First-principles data

When a sheet of Fe2BiCl is calculated with HSE06, the largest spin moment on one atom is 3.058 μB. We ran PBEsol on BaCaSn2O6 in I-42m, #121 and found that its density is 6.340 g/cm³, its mean distance to the nearest neighbour is 2.174 Å, its lattice constant a is 5.685 Å, its lattice constant c is 8.280 Å and its mean distance from the Sn site to its 6 nearest neighbours is 2.070 Å. When TaRuIrCo in Pmmm, #47 is calculated with PET-OMat-S (machine-learned potential), the volume is 14.0 Å³/atom. We ran MACE-MPA-0+D3(BJ) (machine-learned potential) on SrPbZr2O6 in Pmm2, #25 (remark: without LO-TO splitting) and found that its highest zone-center phonon is 742 cm-1. We ran PBE on Fe3GaN in Pm-3m and found that its magnetic moment is 1.12 μB/atom. When Ba2TiTaO6 in P4/mmm, #123 is calculated with PBE (remark: doubtful: it includes the strain energy of another functional's geometry), the formation energy is -3.04 eV/atom. We ran GW (G₀W₀@PBE) on Al2AsSb in R3m, #160 and found that its calculated smallest direct gap is 1.275 eV. When Hg3Zn3S5Se in P3m1 (+1% biaxial strain in the (0001) plane) is calculated with HSE06, the calculated band gap is 0.66 eV. When a sheet of Cu2WS4 is calculated with PBEsol (remark: without LO-TO splitting), the highest zone-center phonon is 455 cm-1. We ran PBE on La3RuAl2O9 in P4/mmm, #123 and found that its density of states within about 0.4 eV of the Fermi level is 0.167 states/eV per atom, its spin polarisation near the Fermi level is -25.34 % and its largest spin moment on one atom is 0.579 μB. When a sheet of Ga4Se3S (+0.5% biaxial strain in its plane) is calculated with PBEsol, the energy relative to the unstrained cell is 0.296 meV/atom and the mean in-plane stress, positive in tension is 0.478 N/m. We ran PBE+U on Ag2CoF5 in C2/c, #15 and found that its lattice constant a is 11.09 Å, its lattice constant b is 5.624 Å, its lattice constant c is 7.782 Å and its β of the conventional cell is 110.2 °.